Computed values

- amorphous-phase InGaZnO<sub>4</sub>, O atom (neighbours Zn at 1.94 Å (which has 4 O), In at 2.07 Å (6 O), In at 2.18 Å (6 O), In at 2.34 Å (6 O); 3.59 Å from the defect) at an O vacancy (charge +2; the missing O was bonded to 2 Ga and 1 Zn; nearest metals Zn at 1.9 Å, Ga at 2.1 Å, Ga at 2.7 Å, In at 3.6 Å and Ga at 3.8 Å): r2SCAN meta-GGA (remark: not checked against measurements; a learned potential made the glass; includes a lasting rearrangement of the glass; without the cell's charged background, about 0.2 eV higher per unit of positive charge; with the core hole its sign may differ) initial-state O 1s core-level binding energy shift relative to the O average in the defect-free film -0.43 eV, initial-state chemical shift of the O 1s XPS binding energy from the same atom's defect-free value -0.73 eV